DFT results

Q: What does mBJ give for the magnesium zinc sulfide MgZn$_2$S$_3$ (Imm2, orthorhombic)?
A: The effective mass of electrons is 0.30 m_e.

Q: What does DFT-LDA give for Na$_2$WO$_4$ (sodium tungstate) (Fd-3m, cubic) ((001) in-plane biaxial strain of +2.4%, no out-of-plane cell relaxation)?
A: The effective mass of electrons is 0.56 m_e.

Task: estimate the DFT (PBEsol) result for BaSn$_2$ intermetallic (P-3m1, trigonal).
Answer: G$_{VRH}$ 19.20 GPa, Hill Young's modulus E$_H$ 49.04 GPa, elastic stiffness c11 71.67 GPa, elastic stiffness c12 25.97 GPa, elastic stiffness c13 25.31 GPa and elastic stiffness c33 43.12 GPa

Q: What does HSE06@PBE give for Zn$_2$SeS (P6$_3$mc, hexagonal)?
A: The computed E$_{gap}$ is 2.6 eV.

Q: What does DFT-LDA give for CdMgSSe (R3m, rhombohedral)?
A: The computed E$_{gap}$ is 1.6 eV.

In experiments on ZnSe (F-43m), the band gap is 2.8 eV (0 K).
Q: What does GW (G0W0 from PBE) give for ZnSe (zinc selenide)?
A: The computed E$_g$ (direct) is 2.109 eV.

Q: What does DFT (PBEsol) give for AlN (aluminum nitride) (under biaxial strain of +0.8% in the (11-20) plane)?
A: The elastic strain energy is 1.601 meV atom⁻¹ and the average of the two in-plane principal stresses (tension taken as positive) is 3.182 GPa.

Task: estimate the DFT (PBE) result for SrPbZr2O6 (I-42m) (remark: doubtful: it includes the strain energy of another functional's geometry).
Answer: formation enthalpy -2.9 eV atom⁻¹